rev-vdW-DF2//r2SCAN+rVV10 gives the reaction H2O(g) → O(surface) + H2(g) on H-terminated Ge(100)-(2×1) (one H on each dimer atom) after adsorption of 0.8 O per nm² (in-plane supercell area: 1.28 nm2) (remark: r2SCAN+rVV10 missed its lab check on metals) an avg. reaction energy, zero to current coverage of -0.02 eV.

r2SCAN+rVV10 gives the reaction O(surface) + F2(g) → 2 F(surface) + 1/2 O2(g) on TiO$_{2}$-terminated (001) face of tetragonal SrTiO$_{3}$, bare to begin with, after each of 7.4 O per nm² is replaced by 2 F (in-plane supercell area: 1.21 nm2) (remark: not checked against measurements; a rebuilt layer, which a real surface needn't reach; the slab may be too thin) an avg. reaction energy, zero to current coverage of -5.35 eV.

r2SCAN+rVV10 gives the reaction S(g) → S(surface) on initially bare Cu(100), after adsorbing 15.8 S per nm² (1.01 nm² cell) (remark: this method missed its lab check; a rebuilt layer, which a real surface needn't reach) an avg. reaction energy, zero to current coverage of -4.15 eV.

r2SCAN+rVV10 predicts that the reaction N(surface) + 2 H2O(g) → 2 O(surface) + NH3(g) + 1/2 H2(g) on initially bare cubic TaN(100), after replacing 10.4 N per nm² by 2 O each (0.77 nm² cell) (remark: not checked against measurements; a rebuilt layer, which a real surface needn't reach; r2SCAN+rVV10's magnetism here may be an artefact; the slab may be too thin; the starting surface has a lower form) has an avg. reaction energy, zero to current coverage of -2.75 eV and an average reaction energy from 7.8 per nm² to this coverage of -2.25 eV.

rev-vdW-DF2//r2SCAN+rVV10 gives the reaction 1/2 O2(g) → O(surface) on O-adsorbed GaAs(110) (θ = 26.6 O/nm², initially adsorbate-free surface) (in-plane supercell area: 1.35 nm2) (remark: r2SCAN+rVV10 missed its lab check on metals; a rebuilt layer, which a real surface needn't reach) an avg. reaction energy, zero to current coverage of -2.36 eV and an average reaction energy from 17.7 per nm² to this coverage of -2.33 eV.

rev-vdW-DF2//r2SCAN+rVV10 predicts that the reaction N(g) → N(surface) on clean Ir(100) surface after uptake of 0.9 N atoms/nm² (in-plane supercell area: 1.18 nm2) (remark: r2SCAN+rVV10 missed its lab check) has an avg. reaction energy, zero to current coverage of -5.36 eV.

r2SCAN+rVV10 gives the reaction 1/2 O2(g) → O(surface) on clean Ta(110) surface after uptake of 26.1 O atoms/nm² (in-plane supercell area: 0.92 nm2) (remark: this method missed its lab check; a rebuilt layer, which a real surface needn't reach) an avg. reaction energy, zero to current coverage of -4.62 eV and an average reaction energy from 19.6 per nm² to this coverage of -3.81 eV.

r2SCAN+rVV10 predicts that the reaction OH(surface) + HF(g) → F(surface) + H2O(g) on GaN(10-10):OH,H (one OH per top Ga, one H per top N) with 6.1 OH nm⁻² → F (in-plane supercell area: 0.99 nm2) (remark: not checked against measurements) has an avg. reaction energy, zero to current coverage of -0.26 eV and an average reaction energy from 4.1 per nm² to this coverage of -0.25 eV.

RPBE//r2SCAN+rVV10 predicts that the reaction N(g) → N(surface) on clean W(110) surface after uptake of 3.5 N atoms/nm² (in-plane supercell area: 0.85 nm2) (remark: r2SCAN+rVV10 missed its lab check) has an avg. reaction energy, zero to current coverage of -6.71 eV.

rev-vdW-DF2//r2SCAN+rVV10 gives the reaction O(surface) + H2S(g) → S(surface) + H2O(g) on initially bare MgO(100) in which 2.8 O per nm² have been substituted by S (in-plane supercell area: 1.41 nm2) (remark: not checked against measurements) an avg. reaction energy, zero to current coverage of 0.44 eV and an average reaction energy from 0.7 per nm² to this coverage of 0.49 eV.

rev-vdW-DF2//r2SCAN+rVV10 predicts that the reaction O(g) → O(surface) on CoSi$_{2}$(111) with an Si-Co-Si surface trilayer, originally bare, with an adsorbed O density of 3.6 atoms nm⁻² (in-plane supercell area: 1.10 nm2) (remark: not checked against measurements; a rebuilt layer, which a real surface needn't reach) has an avg. reaction energy, zero to current coverage of -6.57 eV.

rev-vdW-DF2//r2SCAN+rVV10 gives the reaction F(g) → F(surface) on clean Ag(100) surface after uptake of 9.0 F atoms/nm² (in-plane supercell area: 1.33 nm2) (remark: r2SCAN+rVV10 missed its lab check) an avg. reaction energy, zero to current coverage of -3.62 eV.

r2SCAN+rVV10 predicts that the reaction Cl(g) → Cl(surface) on clean Ru(10-10) surface after uptake of 1.1 Cl atoms/nm² (in-plane supercell area: 0.92 nm2) (remark: this method missed its lab check; its electronic state is in doubt; r2SCAN+rVV10's magnetism here may be an artefact) has an avg. reaction energy, zero to current coverage of -4.12 eV.

HSE06//r2SCAN+rVV10 predicts that the reaction 1/2 I2(g) → I(surface) on I-adsorbed InP(110) (θ = 2.7 I/nm², initially adsorbate-free surface) (in-plane supercell area: 1.47 nm2) (remark: r2SCAN+rVV10 missed its lab check on metals; a rebuilt layer, which a real surface needn't reach) has an avg. reaction energy, zero to current coverage of -1.17 eV and an average reaction energy from 1.4 per nm² to this coverage of -1.42 eV.

rev-vdW-DF2//r2SCAN+rVV10 predicts that the reaction HBr(g) → HBr(surface, split or whole) on (111) surface of cubic bixbyite Y$_{2}$O$_{3}$, initially clean, following adsorption of 3.1 HBr nm⁻² (in-plane supercell area: 1.94 nm2) (remark: not checked against measurements; a rebuilt layer, which a real surface needn't reach) has an avg. reaction energy, zero to current coverage of -2.64 eV and an average reaction energy from 1.5 per nm² to this coverage of -2.10 eV.

rev-vdW-DF2//r2SCAN+rVV10 gives the reaction 1/2 S2(g) → S(surface) on clean Mo(211) surface after uptake of 12.4 S atoms/nm² (in-plane supercell area: 0.97 nm2) (remark: r2SCAN+rVV10 missed its lab check; a rebuilt layer, which a real surface needn't reach; r2SCAN+rVV10's magnetism here may be an artefact) an avg. reaction energy, zero to current coverage of -2.83 eV and an average reaction energy from 8.3 per nm² to this coverage of -1.83 eV.